Q: What does r2SCAN+rVV10 give for one HF molecule in a-SiC:H with 42 at.% H (modeled as Si₄₀C₄₄H₆₀) (at one cell's lowest site, centred 2.38 Å from the nearest atom of the undisturbed glass, closest contact H to C 1.79 Å, at rest) (remark: the glass is a bond-switching model)?
A: The net molecular charge (Bader) is -0.09 e, the bond length of the molecule is 0.970 angstrom, the maximum atomic displacement of the glass is 0.07 angstrom and the deformation energy of the glass is 0.05 eV.

Q: What does r2SCAN+rVV10 give for one triplet O2 molecule in Si₄₄N₆₂H₂₆ supercell representing amorphous SiN:H with 20 at% H (at one cell's lowest site, centred 3.02 Å from the nearest atom of the undisturbed glass, closest contact O to H 2.55 Å, at rest) (remark: the glass is a bond-switching model; the search can miss sites where the gas takes an electron or reacts)?
A: The net molecular charge (Bader) is -0.03 e, the molecular spin moment ratio μ_mol/μ_free is 0.99, the bond length of the molecule is 1.224 angstrom, the maximum atomic displacement of the glass is 0.02 angstrom and the deformation energy of the glass is 0.00 eV.

Q: What does r2SCAN+rVV10 give for one CH4 molecule in BPSG (Si₂₈B₆P₄O₇₅ model, Si:B:P = 14:3:2) (at one cell's bottleneck, in a ring of 5 Si, 1 B, 1 P and 7 O atoms, centred 1.93 Å from the nearest atom of the undisturbed glass, closest contact H to O 2.10 Å, at the transition state) (remark: the glass is a bond-switching model)?
A: The net molecular charge (Bader) is 0.00 e, the longest molecular bond length is 1.087 angstrom, the maximum atomic displacement of the glass is 0.79 angstrom and the deformation energy of the glass is 0.65 eV.

Task: estimate the r2SCAN+rVV10 result for one H2 molecule in SiO₂ in the amorphous state (at one cell's bottleneck, in a ring of 7 Si and 7 O atoms, centred 2.05 Å from the nearest atom of the undisturbed glass, closest contact H to O 2.40 Å, at the transition state) (remark: a learned potential made the glass).
Answer: net molecular charge (Bader) 0.00 e, bond length of the molecule 0.741 angstrom, maximum atomic displacement of the glass 0.47 angstrom and deformation energy of the glass 0.16 eV

Task: estimate the r2SCAN+rVV10 result for one N2 molecule in organosilicate glass (SiCOH) with two methyl groups to three Si (modelled as Si27C18O45H54) (at one cell's lowest site, centred 3.1 Å from the nearest atom of the undisturbed glass, closest contact N to H 2.91 Å, at rest) (remark: the glass is a bond-switching model).
Answer: net molecular charge (Bader) 0.00 e, bond length of the molecule 1.112 angstrom, maximum atomic displacement of the glass 0.16 angstrom and deformation energy of the glass 0.00 eV

Q: What does r2SCAN+rVV10 give for one N2 molecule in amorphous SiBCN with 8 at.% H (Si₂₈B₂₄N₅₄C₈H₁₀ model) (at one cell's lowest site, centred 3.14 Å from the nearest atom of the undisturbed glass, closest contact N to H 2.78 Å, at rest) (remark: the glass is a bond-switching model; for the intact gas, which may also react with the glass)?
A: The net molecular charge (Bader) is -0.03 e, the bond length of the molecule is 1.113 angstrom, the maximum atomic displacement of the glass is 0.02 angstrom and the deformation energy of the glass is 0.00 eV.

Q: What does r2SCAN+rVV10 give for one H2O molecule in FSG dielectric (SiOF) with [F] = 7 at.% (Si₃₆F₈O₆₈) (at one cell's lowest site, centred 3.23 Å from the nearest atom of the undisturbed glass, closest contact H to F 2.33 Å, at rest) (remark: the glass is a bond-switching model)?
A: The net molecular charge (Bader) is 0.01 e, the longest molecular bond length is 0.969 angstrom, the maximum atomic displacement of the glass is 0.07 angstrom and the deformation energy of the glass is 0.03 eV.

Task: estimate the r2SCAN+rVV10 result for one CO molecule in OSG (SiCOH) with one methyl group per three Si atoms (modeled as Si₃₀C₁₀O₅₅H₃₀) (at one cell's bottleneck, in a ring of 12 Si and 12 O atoms, centred 1.68 Å from the nearest atom of the undisturbed glass, closest contact O to H 2.33 Å, at the transition state) (remark: the glass is a bond-switching model).
Answer: net molecular charge (Bader) -0.02 e, bond length of the molecule 1.139 angstrom, maximum atomic displacement of the glass 1.15 angstrom and deformation energy of the glass 0.25 eV

Task: estimate the r2SCAN+rVV10 result for one HCl molecule in amorphous sp² network of BN (at one cell's lowest site, centred 2.8 Å from the nearest atom of the undisturbed glass, closest contact H to N 2.34 Å, at rest) (remark: the glass is a bond-switching model; for the intact gas, which may also react with the glass).
Answer: net molecular charge (Bader) -0.02 e, bond length of the molecule 1.298 angstrom, maximum atomic displacement of the glass 0.24 angstrom and deformation energy of the glass 0.11 eV

Q: What does r2SCAN+rVV10 give for one H2O molecule in phosphosilicate glass with one P to eight Si (modelled as Si32P4O74) (at one cell's bottleneck, in a ring of 9 Si, 2 P and 11 O atoms, centred 1.54 Å from the nearest atom of the undisturbed glass, closest contact H to O 1.61 Å, at the transition state) (remark: the glass is a bond-switching model)?
A: The net molecular charge (Bader) is -0.01 e, the longest molecular bond length is 0.980 angstrom, the maximum atomic displacement of the glass is 1.01 angstrom and the deformation energy of the glass is 0.59 eV.

Q: What does r2SCAN+rVV10 give for one NH3 molecule in hydrogenated amorphous silicon (a-Si:H) containing 10% hydrogen (H₁₂Si₁₀₈ supercell) (at one cell's lowest site, centred 2.73 Å from the nearest atom of the undisturbed glass, closest contact H to H 1.85 Å, at rest) (remark: a learned potential made the glass; bonds of the glass change)?
A: The net molecular charge (Bader) is -0.03 e, the longest molecular bond length is 1.031 angstrom, the maximum atomic displacement of the glass is 0.76 angstrom and the deformation energy of the glass is 0.53 eV.

Task: estimate the r2SCAN+rVV10 result for one H2 molecule in hydrogenated amorphous carbon (a-C:H) with 36% H (modelled as C96H54) (at one cell's lowest site, centred 2.58 Å from the nearest atom of the undisturbed glass, closest contact H to H 2.43 Å, at rest) (remark: the glass is a bond-switching model).
Answer: net molecular charge (Bader) -0.01 e, bond length of the molecule 0.749 angstrom, maximum atomic displacement of the glass 0.01 angstrom and deformation energy of the glass 0.00 eV

Task: estimate the r2SCAN+rVV10 result for one H2O molecule in hydrogenated a-SiCN containing 39 atom % H (Si₃₆N₂₂C₂₈H₅₄ supercell) (at one cell's lowest site, centred 2.17 Å from the nearest atom of the undisturbed glass, closest contact H to N 1.88 Å, at rest) (remark: the glass is a bond-switching model; for the intact gas, which may also react with the glass).
Answer: net molecular charge (Bader) -0.03 e, longest molecular bond length 0.990 angstrom, maximum atomic displacement of the glass 0.48 angstrom and deformation energy of the glass 0.06 eV

Task: estimate the r2SCAN+rVV10 result for one CO molecule in Si₄O₅N₂ in the amorphous state (at one cell's bottleneck, in a ring of 7 Si, 1 N and 6 O atoms, centred 2 Å from the nearest atom of the undisturbed glass, closest contact C to N 2.20 Å, at the transition state) (remark: a learned potential made the glass; for the intact gas, which may also react with the glass).
Answer: net molecular charge (Bader) -0.13 e, bond length of the molecule 1.148 angstrom, maximum atomic displacement of the glass 0.48 angstrom and deformation energy of the glass 0.79 eV

Q: What does r2SCAN+rVV10 give for one HCl molecule in hydrogenated amorphous silicon carbonitride (SiCN:H) with 21% H (modelled as Si46N32C26H28) (at one cell's lowest site, centred 2.68 Å from the nearest atom of the undisturbed glass, closest contact H to N 1.68 Å, at rest) (remark: the glass is a bond-switching model; for the intact gas, which may also react with the glass)?
A: The net molecular charge (Bader) is -0.09 e, the bond length of the molecule is 1.361 angstrom, the maximum atomic displacement of the glass is 0.15 angstrom and the deformation energy of the glass is 0.06 eV.

Task: estimate the r2SCAN+rVV10 result for one H2O molecule in amorphous silicon oxycarbide with 9% C and no H (modelled as Si42C10O64) (at one cell's bottleneck, in a ring of 7 Si and 7 O atoms, centred 2.28 Å from the nearest atom of the undisturbed glass, closest contact H to O 1.88 Å, at the transition state) (remark: the glass is a bond-switching model; for the intact gas, which may also react with the glass).
Answer: net molecular charge (Bader) -0.01 e, longest molecular bond length 0.966 angstrom, maximum atomic displacement of the glass 0.25 angstrom and deformation energy of the glass 0.28 eV